DFT results

rhombohedral CoO6Sr4 in R-3c, No. 167, (11-20) slab, terminated by 2 Sr, with 2 O beneath, from the bulk band edges
functional: r2SCAN+U
ionization potential: 3.5 eV